* trigonal Cu2 F6 U1 in P321: GGA-PBEsol (remark: doubtful) calculated electronic band gap 0.00 eV